Q: What does PBEsol+D3 give for Se (P3221) (remark: doubtful: it includes the strain energy of another functional's geometry)?
A: The ΔE (vs. P3121 phase) is 74.00 meV atom⁻¹.

Q: What does HSE06 hybrid DFT give for tellurium (Pm-3m) (remark: doubtful: it includes the strain energy of another functional's geometry)?
A: The ΔE (vs. P3121 phase) is 102.5 meV atom⁻¹.